{"formula": "Cs2HgSe2", "sg": "Pbam", "xc": "r2SCAN+rVV10", "rms displacement along one axis at 298 K (Cs) [Å]": 0.175, "rms displacement along one axis at 298 K (Hg) [Å]": 0.176, "rms displacement along one axis at 298 K (Se) [Å]": 0.173}
{"formula": "Ba7Zr(BO3)6", "sg": "R-3, #148", "xc": "r²SCAN", "rms displacement along one axis at 298 K (Ba) [Å]": 0.101, "rms displacement along one axis at 298 K (Zr) [Å]": 0.074, "rms displacement along one axis at 298 K (B) [Å]": 0.091, "rms displacement along one axis at 298 K (O) [Å]": 0.111}
{"formula": "CaFeO2", "sg": "P-421m", "xc": "r2SCAN+U", "rms displacement along one axis at 298 K (Ca) [Å]": 0.082, "rms displacement along one axis at 298 K (Fe) [Å]": 0.077, "rms displacement along one axis at 298 K (O) [Å]": 0.087}
{"formula": "NiIrTeO6", "sg": "P-31c, #163", "xc": "r2SCAN+U", "rms displacement along one axis at 298 K (Ni) [Å]": 0.071, "rms displacement along one axis at 298 K (Ir) [Å]": 0.056, "rms displacement along one axis at 298 K (Te) [Å]": 0.059, "rms displacement along one axis at 298 K (O) [Å]": 0.074}
{"formula": "CrB-type MnB", "xc": "r²SCAN", "rms displacement along one axis at 298 K (Mn) [Å]": 0.050, "rms displacement along one axis at 298 K (B) [Å]": 0.061}
{"formula": "Fe(SeO3)F", "sg": "P2_1/c, #14", "xc": "r2SCAN+U", "rms displacement along one axis at 298 K (Fe) [Å]": 0.082, "rms displacement along one axis at 298 K (Se) [Å]": 0.084, "rms displacement along one axis at 298 K (O) [Å]": 0.105, "rms displacement along one axis at 298 K (F) [Å]": 0.101}
{"formula": "EuZn2Ge2", "sg": "P4/nmm, #129", "xc": "r²SCAN", "rms displacement along one axis at 298 K (Eu) [Å]": 0.100, "rms displacement along one axis at 298 K (Zn) [Å]": 0.107, "rms displacement along one axis at 298 K (Ge) [Å]": 0.097}
{"formula": "Ti4C3N", "sg": "R-3m, #166", "xc": "r²SCAN", "rms displacement along one axis at 298 K (Ti) [Å]": 0.051, "rms displacement along one axis at 298 K (C) [Å]": 0.056, "rms displacement along one axis at 298 K (N) [Å]": 0.058}
{"formula": "orthorhombic perovskite YScO3", "xc": "r²SCAN", "rms displacement along one axis at 298 K (Y) [Å]": 0.073, "rms displacement along one axis at 298 K (Sc) [Å]": 0.063, "rms displacement along one axis at 298 K (O) [Å]": 0.082}
{"formula": "Bi3Ga5O12", "sg": "Ia-3d", "xc": "r²SCAN", "rms displacement along one axis at 298 K (Bi) [Å]": 0.095, "rms displacement along one axis at 298 K (Ga) [Å]": 0.067, "rms displacement along one axis at 298 K (O) [Å]": 0.081}
{"formula": "CsTmS2", "sg": "R-3m, #166", "xc": "r2SCAN+rVV10", "rms displacement along one axis at 298 K (Cs) [Å]": 0.121, "rms displacement along one axis at 298 K (Tm) [Å]": 0.084, "rms displacement along one axis at 298 K (S) [Å]": 0.090}
{"formula": "Mg2NiNb2O8", "sg": "C2/c, #15", "xc": "r2SCAN+U", "rms displacement along one axis at 298 K (Mg) [Å]": 0.076, "rms displacement along one axis at 298 K (Ni) [Å]": 0.070, "rms displacement along one axis at 298 K (Nb) [Å]": 0.061, "rms displacement along one axis at 298 K (O) [Å]": 0.076}
{"formula": "SrMgH4", "sg": "Cmc2_1, #36", "xc": "r²SCAN", "rms displacement along one axis at 298 K (Sr) [Å]": 0.115, "rms displacement along one axis at 298 K (Mg) [Å]": 0.098, "rms displacement along one axis at 298 K (H) [Å]": 0.173}
{"formula": "Ca3Cr2O7", "sg": "Cmc2_1, #36", "xc": "r2SCAN+U", "rms displacement along one axis at 298 K (Ca) [Å]": 0.085, "rms displacement along one axis at 298 K (Cr) [Å]": 0.059, "rms displacement along one axis at 298 K (O) [Å]": 0.083}
{"formula": "CoAuO2", "sg": "P63/mmc", "xc": "r2SCAN+U", "rms displacement along one axis at 298 K (Co) [Å]": 0.051, "rms displacement along one axis at 298 K (Au) [Å]": 0.064, "rms displacement along one axis at 298 K (O) [Å]": 0.063}
{"formula": "LaRu2Si2", "sg": "I4/mmm, #139", "xc": "r²SCAN", "rms displacement along one axis at 298 K (La) [Å]": 0.076, "rms displacement along one axis at 298 K (Ru) [Å]": 0.061, "rms displacement along one axis at 298 K (Si) [Å]": 0.071}
{"formula": "Sb8Te9", "sg": "R-3m, #166", "xc": "r2SCAN+rVV10", "rms displacement along one axis at 298 K (Sb) [Å]": 0.125, "rms displacement along one axis at 298 K (Te) [Å]": 0.107}
{"formula": "Sr2Bi2Ti2OF2", "sg": "I4/mmm", "xc": "r²SCAN", "rms displacement along one axis at 298 K (Sr) [Å]": 0.098, "rms displacement along one axis at 298 K (Bi) [Å]": 0.085, "rms displacement along one axis at 298 K (Ti) [Å]": 0.085, "rms displacement along one axis at 298 K (O) [Å]": 0.086, "rms displacement along one axis at 298 K (F) [Å]": 0.104}
{"formula": "monoclinic Na3YCl6", "xc": "r2SCAN+rVV10", "rms displacement along one axis at 298 K (Na) [Å]": 0.191, "rms displacement along one axis at 298 K (Y) [Å]": 0.125, "rms displacement along one axis at 298 K (Cl) [Å]": 0.170}
{"formula": "AgCuVO4", "sg": "Pnma, #62", "xc": "r²SCAN", "rms displacement along one axis at 298 K (Ag) [Å]": 0.115, "rms displacement along one axis at 298 K (Cu) [Å]": 0.102, "rms displacement along one axis at 298 K (V) [Å]": 0.081, "rms displacement along one axis at 298 K (O) [Å]": 0.109}
{"formula": "TaVO4", "sg": "I4_1md, #109", "xc": "r2SCAN+U", "rms displacement along one axis at 298 K (Ta) [Å]": 0.063, "rms displacement along one axis at 298 K (V) [Å]": 0.063, "rms displacement along one axis at 298 K (O) [Å]": 0.075}
{"formula": "L12 Pd3Sn", "sg": "Pm-3m, #221", "xc": "r²SCAN", "rms displacement along one axis at 298 K (Pd) [Å]": 0.085, "rms displacement along one axis at 298 K (Sn) [Å]": 0.079}
{"formula": "YAgP2Se6", "sg": "P-31c, #163", "xc": "r2SCAN+rVV10", "rms displacement along one axis at 298 K (Ag) [Å]": 0.292, "rms displacement along one axis at 298 K (Y) [Å]": 0.123, "rms displacement along one axis at 298 K (P) [Å]": 0.113, "rms displacement along one axis at 298 K (Se) [Å]": 0.138}
{"formula": "w-BN", "sg": "P63mc", "xc": "r²SCAN", "rms displacement along one axis at 298 K (B) [Å]": 0.048, "rms displacement along one axis at 298 K (N) [Å]": 0.044}
{"formula": "MgB2O4", "sg": "C2/c, #15", "xc": "r²SCAN", "rms displacement along one axis at 298 K (Mg) [Å]": 0.072, "rms displacement along one axis at 298 K (B) [Å]": 0.061, "rms displacement along one axis at 298 K (O) [Å]": 0.062}
{"formula": "Ba7Cl2F12", "sg": "P-6", "xc": "r²SCAN", "rms displacement along one axis at 298 K (Ba) [Å]": 0.095, "rms displacement along one axis at 298 K (Cl) [Å]": 0.121, "rms displacement along one axis at 298 K (F) [Å]": 0.121}
{"formula": "CdBeS2", "sg": "Pna2_1, #33", "xc": "r²SCAN", "rms displacement along one axis at 298 K (Cd) [Å]": 0.108, "rms displacement along one axis at 298 K (Be) [Å]": 0.097, "rms displacement along one axis at 298 K (S) [Å]": 0.090}
{"formula": "Cu3Au-type PdCu3", "xc": "r²SCAN", "rms displacement along one axis at 298 K (Pd) [Å]": 0.073, "rms displacement along one axis at 298 K (Cu) [Å]": 0.083}
{"formula": "YAgOTe", "sg": "P4/nmm", "xc": "r²SCAN", "rms displacement along one axis at 298 K (Ag) [Å]": 0.135, "rms displacement along one axis at 298 K (Y) [Å]": 0.079, "rms displacement along one axis at 298 K (O) [Å]": 0.083, "rms displacement along one axis at 298 K (Te) [Å]": 0.099}
{"formula": "ZnBe2Se3", "sg": "Cc, #9", "xc": "r²SCAN", "rms displacement along one axis at 298 K (Zn) [Å]": 0.098, "rms displacement along one axis at 298 K (Be) [Å]": 0.096, "rms displacement along one axis at 298 K (Se) [Å]": 0.081}
{"formula": "Hf3N4", "sg": "C2/m, #12", "xc": "r²SCAN", "rms displacement along one axis at 298 K (Hf) [Å]": 0.056, "rms displacement along one axis at 298 K (N) [Å]": 0.062}
{"formula": "simmonsite (Na2LiAlF6)", "xc": "r²SCAN", "rms displacement along one axis at 298 K (Na) [Å]": 0.122, "rms displacement along one axis at 298 K (Li) [Å]": 0.120, "rms displacement along one axis at 298 K (Al) [Å]": 0.079, "rms displacement along one axis at 298 K (F) [Å]": 0.107}